DFT results

DFT (PBE) run on CsK (P4/mmm), (101) surface, 11.7 Å film finished: workfunction = 2.17 eV
DFT (PBEsol) run on LiO2V(11-20) (R-3m), 5.5 Å film finished: workfunction = 3.39 eV
PBE+D3(BJ) run on B2S2Te (P-3m1), sheet, 2 layers finished: workfunction = 3.67 eV
PBE+D3(BJ) run on NiSe (P4/nmm), sheet, 1 layer (remark: doubtful) finished: workfunction = 4.55 eV
DFT (PBE) run on ordered Ta0.5Nb0.5N(010) (Pmc21), 5.7 Å film finished: workfunction = 4.45 eV
DFT (PBE) run on NbZn2Zr(010) (Amm2), 7.9 Å film finished: workfunction = 3.49 eV
rVV10 run on MoSeTe (R3m), 2D form, 4 layers (remark: doubtful) finished: workfunction = 5.49 eV
RPBE run on IrCoAl2 (Fm-3m), (110) surface, 16.5 Å film finished: workfunction = 4.78 eV
rev-vdW-DF2 run on ordered HfS0.5Se0.5Te (Pm), 2D form, 1 layer finished: workfunction = 4.81 eV
DFT (PBE) run on CoCu3Sn4(10-10) (P-3m1), 3.5 Å film finished: workfunction = 4.20 eV
DFT-LDA run on lithium metal (Li), slab cut parallel to the (0001) plane, about 10 Å thick, with Sc for the outermost Li finished: workfunction = 3.86 eV
DFT (PBE) run on LiNiO2 (C2/m), (100) surface, 7.2 Å film finished: workfunction = 6.51 eV
DFT (PBEsol) run on MnP-type nickel monosilicide(100) (Pnma), 10.3 Å film finished: workfunction = 4.91 eV [experimental value: NiSi (Pnma): work function = 4.7 eV]
DFT (PBEsol) run on ordered BiSbSe0.5S0.5Te2, Sn on the Sb site (Sn_{Sb}) (site 2 of 2) in a sheet, 1 in 4 (remark: doubtful) finished: workfunction = 5.62 eV
r2SCAN meta-GGA run on TaNbP2 (Cm), (010) surface, 6.6 Å film finished: workfunction = 4.85 eV
DFT (PBEsol) run on NiAs-type SnCu (P63/mmc), (10-10) surface, 7.1 Å film finished: workfunction = 4.23 eV
DFT (PBE) run on AgInLiPd(110) (F-43m), 6.8 Å film finished: workfunction = 4.18 eV
DFT (PBEsol) run on BaPtSi3(100) (I4mm), 4.4 Å film finished: workfunction = 3.53 eV
r2SCAN meta-GGA run on CN2NbZr2(010) (Imm2), 4.5 Å film finished: workfunction = 2.68 eV
DFT (PBE) run on GeSiW(100) (P4/nmm), 6.5 Å film finished: workfunction = 4.80 eV
DFT (PBEsol) run on trivanadium tetrasulfide (V3S4) (P63/m), (0001) surface plane, 4.8 Å film finished: workfunction = 4.67 eV
DFT-LDA run on HfTiTe4, sheet finished: workfunction = 5.10 eV
DFT (PBEsol) run on fluorite-type Al2Cu(110), 12.3 Å film finished: workfunction = 4.52 eV
DFT-LDA run on F2I2KY (R3m), 2D form, 2 layers (remark: doubtful) finished: workfunction = 6.78 eV